Simulation summary

Compound  Symmetry  System  Method  EA [eV]
tetragonal Al3PAs2(100) surface  I-4m2  3.9 Å thin film  DFT (PBEsol)  3.94